First-principles data

[r2SCAN+rVV10] SiMe3Cl adsorbed on hydroxylated wurtzite ZnO(10-10), with 3.0 terminal OH, 3.0 bridging OH and 3.0 H2O per nm², undissociated, 0.75 molecules/nm² (remark: at best metastable, as a reacted form is lower in r2SCAN+rVV10): min. nonbonded d(Cl···Zn), Cl in adsorbate, Zn in surface = 3.56 Å, largest change in silicon-chlorine bond length on adsorption = 0.018 Å